With r2SCAN meta-GGA, we obtain for NbSiSb (space group P4/nmm) a bulk modulus of 142 GPa. Calculations on CdI2-type MgCl2 with r2SCAN+rVV10 yield a bulk modulus of 24 GPa. Calculations on tetragonal SrIr4Ga2Ge4 (space group I-42m) with r2SCAN meta-GGA yield a bulk modulus of 152 GPa. With r2SCAN+rVV10, we obtain for monoclinic C12H6N4O2Zn (space group Pc) a bulk modulus of 25 GPa. Calculations on tetragonal La2CoIr3As4 (space group P-4m2) with r2SCAN meta-GGA yield a bulk modulus of 145 GPa. With r2SCAN meta-GGA, we obtain for triclinic Ti2Ta2Nb5 (space group P-1) a bulk modulus of 164 GPa. Calculations on triclinic Rb2Rh(NO3)5·H2O (space group P-1) with r2SCAN meta-GGA yield a bulk modulus of 15 GPa. With r2SCAN meta-GGA, we obtain for orthorhombic Y3GaN (space group Cmcm) a bulk modulus of 86 GPa.